Calculations on orthorhombic Br1 F2 I1 Rb2 (Cmcm, No. 63) with r2SCAN-L (remark: doubtful: it includes the strain energy of another functional's geometry) yield an E_mix (ref. RbIF and RbBrF, both I4/mmm) of -12.51 meV per atom.